Computed values

compound & symmetry & functional & remark & result \\
\hline
Nb$_2$Te$_9$ & P$\bar{1}$, #2 & hybrid DFT (HSE06) & - & theoretical least direct gap 1.02 eV \\
Ca$_2$RuH$_6$ & Fm$\bar{3}$m, #225 & hybrid DFT (HSE06) & - & theoretical least direct gap 3.91 eV \\
stannite Cu$_2$HgSiTe$_4$ & - & DFT (r2SCAN) & - & theoretical least direct gap 0.32 eV \\
SmB6O8[B(OH)3](OH)5 & P-1 & hybrid DFT (HSE06) & 4f levels left out & theoretical least direct gap 7.82 eV \\
double perovskite Ca$_2$ScSbO$_6$ & - & hybrid DFT (HSE06) & - & theoretical least direct gap 6.07 eV; theoretical band gap with spin-orbit coupling 5.85 eV; density 4.69 g/cm³; energy above competing phases -51 meV/atom \\
P$_2$Te$_3$O$_{11}$ & P2$_1$/c, #14 & r2SCANh & - & theoretical least direct gap 4.84 eV; theoretical band gap with spin-orbit coupling 4.75 eV; density 4.59 g/cm³; energy above competing phases 2 meV/atom \\
HfZr2N4 & Pnma & hybrid DFT (HSE06) & - & theoretical least direct gap 0.57 eV \\
BaZnO2 & P3121 & B3LYP & - & theoretical least direct gap 4.19 eV; theoretical band gap with spin-orbit coupling 4.17 eV; density 5.59 g/cm³; energy above competing phases -17 meV/atom \\
MnIn$_2$F$_6$ & P$\bar{1}$, #2 & r2SCANh & - & theoretical least direct gap 3.42 eV; density 5.34 g/cm³; energy above competing phases 7 meV/atom \\
Zn$_4$BeS$_5$ & I$\bar{4}$m2, #119 & hybrid DFT (HSE06) & - & theoretical least direct gap 3.67 eV; density 3.81 g/cm³; energy above competing phases 27 meV/atom \\
HfSnO4 & Cmmm & hybrid DFT (HSE06) & - & theoretical least direct gap 4.17 eV; theoretical band gap with spin-orbit coupling 4.18 eV \\
SrTm$_2$O$_4$ & Pnma, #62 & hybrid DFT (HSE06) & 4f levels left out & theoretical least direct gap 5.39 eV \\